Within r2SCAN+rVV10, tetragonal La₄Bi₂Te (space group I4/mmm, #139) is found to have a compression modulus of 54 GPa.
The (103) surface of YZr2N2 (space group Immm) was studied in r²SCAN, where its workfunction equals 2.96 eV.